| compound | symmetry | system | theory | result |
|---|---|---|---|---|
| Ga₂Hg₂Sr | P4/nmm | keeping the SrAu₂Ga₂ lattice | PBEsol | density of states within about 0.2 eV of the Fermi level 0.341 states/eV per atom |
| Cu₃Ni₂Ru | Pm | ε_biax = -1% in the (010) plane | PBEsol | density of states within about 0.2 eV of the Fermi level 1.015 states/eV per atom; energy relative to the unstrained cell 2.801 meV/atom; mean in-plane stress, positive in tension -4.086 GPa |
| NbHf₄N₄ | I4/m | - | r²SCAN | density of states within about 0.2 eV of the Fermi level 0.300 states/eV per atom; shear modulus (Hill average) 153.1 GPa; Young's modulus (Hill average) 382.4 GPa; elastic constant C11 476.9 GPa; elastic constant C12 176.6 GPa; elastic constant C13 119.7 GPa |
| Zr2TiRh3 | Immm | +4.5% uniaxial strain along [001] | r²SCAN | density of states within about 0.2 eV of the Fermi level 0.384 states/eV per atom; energy relative to the unstrained cell 16.75 meV/atom; uniaxial stress, positive in tension 7.129 GPa |